FrZnAmSe3 [Cmcm] by r2SCAN+rVV10 => modulus of the Am atomic spin moment with SO coupling 5.78 Bohr magnetons, total spin magnetization with SOC 5.85 μB per formula unit
Sc2Ir5ZnB2 [P4/mbm, no. 127] by r2SCAN => R at λ = 450 nm 49 %, R at λ = 550 nm 50 %, R at λ = 633 nm 51 %, R at λ = 650 nm 51 %
La2Rh4InSn3 [P-4m2, no. 115] by r2SCAN => electronic density of states at the Fermi level N(EF) 0.68 per eV per atom
Cs4YNp3S8 [R-3m, no. 166] by r2SCAN+rVV10 shifted to the HSE06 gap => computed absorption threshold measured from the band-gap energy 0.06 eV, threshold energy for direct absorption of 10 per micrometer 2.16 eV, direct optical absorption coefficient α at λ = 589 nm 9.5 per μm, ideal solar cell efficiency for a 0.5 μm thick absorber with direct absorption only 31.0 %
Cs3BaGe2Br9 [P-3m1, no. 164] by r2SCAN+rVV10 => enthalpy of formation -1.55 eV/atom
AgAlSn [P21/m, no. 11] by r2SCAN => electronic density of states N(EF) with SO coupling 0.34 per eV per atom
Pd12Pt5Ag [C2/m, no. 12] by r2SCAN => Pd 4d partial density of states at the Fermi level per eV per Pd atom 1.17, Pt 5d partial density of states at the Fermi level per eV per Pt atom 1.45, Ag 4d partial density of states at the Fermi level per eV per Ag atom 0.16
Hf2Zn3Al [Pmm2, no. 25] by r2SCAN => nearest-neighbour Zn–Zn distance 2.46 Å, dNN(Zn–Al) 2.49 Å, dNN(Hf–Zn) 2.91 Å
AgRuO3 [R-3, no. 148] by r2SCAN => principal component of the electric field gradient at the silver site 1.24 ×10²¹ V/m², Ag-site field-gradient asymmetry parameter 0.00, principal component of the electric field gradient at the ruthenium site 5.96 ×10²¹ V/m², Ru-site field-gradient asymmetry parameter 0.00, magnitude of the Ru quadrupole coupling constant 66.3 MHz, frequency of the uppermost Ru NQR line 19.9 MHz
Sr2TaVO6 [P21/c, no. 14] by r2SCAN+U shifted to the HSE06 gap => refractive index extrapolated to infinite wavelength 2.13, electronic contribution to the dielectric constant 4.52, refractive index at 589 nm 2.22, static electronic birefringence 0.046, birefringence value (Δn) at λ = 589 nm 0.092, threshold energy for direct absorption of 1 per micrometer 2.90 eV
Ca2GeN2 [Cmce, no. 64] by r2SCAN => plasma energy 0.79 eV, root mean square (RMS) electron velocity on the Fermi surface 3.51 ×10⁵ m/s, λ × ρ0 300 ×10⁻¹⁶ Ω m², lowest plasma frequency ωp 0.27 eV, maximum plasma frequency 1.17 eV, figure of merit ρλ along the optimal transport axis 147 ×10⁻¹⁶ Ω m²
TiV2O6 [Cm, no. 8] by r2SCAN+U => stiffness coefficient c46 -13.4 GPa